Crystal  System  Method  Remark  Result
metal-ferroelectric-metal stack of (001)-oriented P4mm PbTiO3 and Al(001) electrodes at zero bias  17 cation planes thick, ending in PbO, fcc Al strained to fit the film, abrupt single-domain model  r2SCAN+rVV10  not checked against measurements  mid-film strain along the film normal, referenced to bulk with identical in-plane lattice constants -0.3 %; average out-of-plane polar cation–anion displacement in the bulk 0.41 Å
clean RuAl(110) surface  O atom (in C6H15O3Si; bonded to C and Si, and to Ru of the surface) of reacted Si(OEt)4 (split into C6H15O3Si (on Al and Ru) and C2H5O (on Al and Ru)), coverage 1.00 per nm²  r2SCAN ΔSCF on r2SCAN+rVV10 geometries  not checked against measurements; other products may be lower  core-level O 1s binding-energy shift (relative to O bonded to C and Si in gaseous Si(OEt)4, after adding the adsorbate-free surface's work function) -0.61 eV; initial-state part of the O 1s shift (relative to O bonded to C and Si in gaseous Si(OEt)4, after adding the adsorbate-free surface's work function) 1.99 eV; final-state (screening) part of the O 1s shift (relative to O bonded to C and Si in gaseous Si(OEt)4, after adding the adsorbate-free surface's work function) -2.60 eV